Computed values

Calculations on H_i defect in amorphous In-Sn-Zn oxide, cation ratio In:Sn:Zn = 1:1:1 (q = +1, O–H group with O–Zn = 1.96 Å, O–In = 2.08, 2.24 Å, H···O = 1.5 Å to the next O) with r²SCAN (remark: a learned potential made the glass; this method's wavenumbers just missed their lab check) yield a harmonic O-H stretch wavenumber of 2538 cm-1, a O-H bond length of 1.025 Å and a Bader charge of H of 0.63 e.